DFT results

| compound | symmetry | case | method | remark | result |
|---|---|---|---|---|---|
| A15 V3Si | Pm-3n | +2% biaxial strain in the (001) plane, other dimensions held | DFT-PBEsol | - | DOS within ~0.2 eV of E_F 1.492 states/eV per atom |
| La2Au4HgGe | R-3m | - | DFT (LDA) | - | DOS within ~0.2 eV of E_F 0.451 states/eV per atom |
| intermetallic Co2CuAl3 | C2/m | -2.4% isotropic strain within the (001) plane | DFT-PBE | - | DOS within ~0.2 eV of E_F 0.606 states/eV per atom; electron spin polarization in an energy window around E_F -25.18 %; largest single-site spin moment (m_max) 0.542 Bohr magnetons; strain energy E_s 12.53 meV per atom; average in-plane stress (tensile positive) -6.612 GPa |
| intermetallic BeAu | Pm-3m | - | DFT-PBE | - | DOS within ~0.2 eV of E_F 0.241 states/eV per atom; average electron speed at the Fermi level 12.69 10⁵ m/s |
| intermetallic Ti7Nb | Im-3m | - | DFT-PBEsol | - | DOS within ~0.2 eV of E_F 2.168 states/eV per atom |
| In2AuP3 (indium gold phosphide) | P3m1 | - | DFT-r2SCAN | - | DOS within ~0.2 eV of E_F 0.468 states/eV per atom |
| HfPtSe4 | C2/m | - | PBE+D3(BJ) | doubtful | DOS within ~0.2 eV of E_F 0.136 states/eV per atom |
| SiSn | P63/mmc | - | revPBE | - | DOS within ~0.2 eV of E_F 0.502 states/eV per atom |
| beta-tin silicon | - | - | DFT (LDA) | - | DOS within ~0.2 eV of E_F 0.354 states/eV per atom; average electron speed at the Fermi level 12.67 10⁵ m/s |
| PtCu | R-3m | - | SCAN | - | DOS within ~0.2 eV of E_F 0.521 states/eV per atom; average electron speed at the Fermi level 6.441 10⁵ m/s |
| NbSSe | - | sheet, +1% biaxial strain in its plane | DFT (LDA) | - | DOS within ~0.2 eV of E_F 0.920 states/eV per atom |
| Pb2SnNbO6 | P4/mmm | - | DFT-PBE | - | DOS within ~0.2 eV of E_F 0.423 states/eV per atom |
| NbWTe4 (niobium tungsten telluride) | P-6m2 | - | vdW-DF-cx | - | DOS within ~0.2 eV of E_F 0.567 states/eV per atom |
| intermetallic MnFeCo3Ni3 | P4mm | in the MnFePd3Ni3 lattice | rSCAN | - | DOS within ~0.2 eV of E_F 0.712 states/eV per atom; electron spin polarization in an energy window around E_F -54.05 %; largest single-site spin moment (m_max) 3.882 Bohr magnetons |
| WMoO6 (tungsten molybdenum oxide) | P4/mmm | under an applied pressure of 5 GPa | DFT-PBE | - | DOS within ~0.2 eV of E_F 0.063 states/eV per atom |
| WC-type NbN | P-6m2 | at 12 GPa | DFT-PBE | - | DOS within ~0.2 eV of E_F 0.121 states/eV per atom |
| NbGe2Sb | R3m | - | DFT-PBE | - | DOS within ~0.2 eV of E_F 0.607 states/eV per atom; average electron speed at the Fermi level 3.304 10⁵ m/s |
| BiVSe4 (bismuth vanadium selenide) | P-6m2 | +1.5% isotropic strain within the (0001) plane | DFT (LDA) | - | DOS within ~0.2 eV of E_F 0.737 states/eV per atom; electron spin polarization in an energy window around E_F -26.16 %; largest single-site spin moment (m_max) 0.761 Bohr magnetons |
| PdVGeSi | Pm | in the PdNiGeSi lattice | RPBE | - | DOS within ~0.2 eV of E_F 0.593 states/eV per atom |
| intermetallic LaInGa | P-6m2 | (10-10) biaxial strain, ε_∥ = +1.5%, ε_⊥ = 0 | PBE+D4 | - | DOS within ~0.2 eV of E_F 0.559 states/eV per atom; average electron speed at the Fermi level 4.938 10⁵ m/s |
| intermetallic RuTi | Pm-3m | in the RuAl lattice | DFT-PBE | - | DOS within ~0.2 eV of E_F 0.255 states/eV per atom; average electron speed at the Fermi level 7.645 10⁵ m/s |
| La2Pd2Pb | P4/mbm | - | PBE+SOC | - | DOS within ~0.2 eV of E_F 0.657 states/eV per atom |
| Ru2PtAgAl | I4mm | +1.5% uniaxial strain along [110] | DFT-PBEsol | - | DOS within ~0.2 eV of E_F 1.114 states/eV per atom; axial stress under uniaxial loading (tensile positive) 2.689 GPa |
| TiTaNb2N4 (titanium tantalum niobium nitride) | P3m1 | -1.5% isotropic strain within the (0001) plane | DFT-PBEsol | - | DOS within ~0.2 eV of E_F 0.239 states/eV per atom; strain energy E_s 10.78 meV per atom; average in-plane stress (tensile positive) -11.69 GPa |